DFT results

CaAgBi (space group P-62m) | r2SCAN+rVV10 | absorption cross section per unit volume of a small sphere in water from 400 to 700 nm: 9.0 μm²/μm³ | absorption cross section per unit volume of a small sphere in water from 700 to 1350 nm: 2.3 μm²/μm³
Al₂ZnBa (space group R3̄m, No. 166) | DFT (r2SCAN) | absorption cross section per unit volume of a small sphere in water from 400 to 700 nm: 12 μm²/μm³ | absorption cross section per unit volume of a small sphere in water from 700 to 1350 nm: 7.8 μm²/μm³
InVNb₂ (space group P4/mmm, No. 123) | DFT (r2SCAN) | absorption cross section per unit volume of a small sphere in water from 400 to 700 nm: 9.6 μm²/μm³ | absorption cross section per unit volume of a small sphere in water from 700 to 1350 nm: 3.5 μm²/μm³
WPt2Cu (space group P4/mmm) | DFT (r2SCAN) | absorption cross section per unit volume of a small sphere in water from 400 to 700 nm: 10 μm²/μm³ | absorption cross section per unit volume of a small sphere in water from 700 to 1350 nm: 3.7 μm²/μm³
Sn₄GaCa₂ (space group I4/mmm, No. 139) | DFT (r2SCAN) | absorption cross section per unit volume of a small sphere in water from 400 to 700 nm: 16 μm²/μm³ | absorption cross section per unit volume of a small sphere in water from 700 to 1350 nm: 2.8 μm²/μm³
rock-salt LaAs (space group Fm-3m) | r2SCAN+rVV10 | absorption cross section per unit volume of a small sphere in water from 400 to 700 nm: 10 μm²/μm³ | absorption cross section per unit volume of a small sphere in water from 700 to 1350 nm: 4.5 μm²/μm³
Ni₄LaBaSi₂ (space group P6̄m2, No. 187) | DFT (r2SCAN) | absorption cross section per unit volume of a small sphere in water from 400 to 700 nm: 22 μm²/μm³ | absorption cross section per unit volume of a small sphere in water from 700 to 1350 nm: 6.3 μm²/μm³
Mg₂Ca₂Sr (space group P4/mbm, No. 127) | DFT (r2SCAN) | absorption cross section per unit volume of a small sphere in water from 400 to 700 nm: 46 μm²/μm³ | absorption cross section per unit volume of a small sphere in water from 700 to 1350 nm: 5.8 μm²/μm³
La4Sb2AsP (space group P2/m) | r2SCAN+rVV10 | absorption cross section per unit volume of a small sphere in water from 400 to 700 nm: 11 μm²/μm³ | absorption cross section per unit volume of a small sphere in water from 700 to 1350 nm: 5.2 μm²/μm³
SrAu8Bi3 (space group R3m) | DFT (r2SCAN) | absorption cross section per unit volume of a small sphere in water from 400 to 700 nm: 12 μm²/μm³ | absorption cross section per unit volume of a small sphere in water from 700 to 1350 nm: 3.5 μm²/μm³
Al₄PtSc (space group Cmcm, No. 63) | DFT (r2SCAN) | absorption cross section per unit volume of a small sphere in water from 400 to 700 nm: 12 μm²/μm³ | absorption cross section per unit volume of a small sphere in water from 700 to 1350 nm: 4.0 μm²/μm³
Mg7In2Al2 (space group C2/m) | DFT (r2SCAN) | absorption cross section per unit volume of a small sphere in water from 400 to 700 nm: 5.4 μm²/μm³ | absorption cross section per unit volume of a small sphere in water from 700 to 1350 nm: 1.4 μm²/μm³